WMo3Se4S2Te2 [Pm, no. 6] / LDA (remark: doubtful: it includes the strain energy of another functional's geometry) / excess enthalpy over a mechanical mixture of Pm WMo3Se6Te2 and Pm WMo3S6Te2 -0.587 meV atom⁻¹